ordered BeTe0.75S0.25 in No. 6 by LDA -> hole mass (harmonic mean over directions) 0.337 m_e